Computed values

| Compound | Symmetry | Case | Method | Result |
|---|---|---|---|---|
| Na3LaO3 | P-31m | temperature: 300 | Boltzmann equation in r2SCAN | average frequency-normalised phonon broadening at room temperature at the r2SCAN level 20.9 % |
| Ca4Cu3Mn2O4S4 | Ibam | - | r2SCAN meta-GGA | largest atomic magnetic moment 3.55 μB; magnetization 0.00 T; absolute DOS spin polarization at E_F 0.00 %; FM stabilisation energy against the most favourable competing order -5 meV per magnetic atom |
| Hf6CN2 | P-31m | - | the bands' velocities (r2SCAN, with PBEsol's spin-orbit correction) | Drude plasma frequency from r2SCAN, SOC-corrected where applicable 3.59 eV |
| BaCo2Si2O7 | C2/c | - | r2SCAN+U | elastic shear modulus 37 GPa; Young's modulus of elasticity 94 GPa |
| Li7TaO6 | P1 | temperature: 300 | r2SCAN meta-GGA | c-axis lattice thermal conductivity at room temperature from the Boltzmann transport equation with r2SCAN 3.42 W m-1 K-1 |
| pyrite CuS2 | - | gap: HSE06, wavelength: 193, period: 100, width: 30, height: 120 | Meep, on r2SCAN | extinction ratio of the wire-grid polariser at a wavelength of 193 nm 30.6 dB; transmittance of the wire-grid polariser at a wavelength of 193 nm 31 % |
| gallium bismuth arsenide (Ga8BiAs7) | F-43m | start: HSE06 | GW (G₀W₀@HSE06) | calculated bandgap 0.74 eV |
| Zr2P3S | P4mm | - | r2SCAN meta-GGA | volume per atom 17.0 Å^3/atom |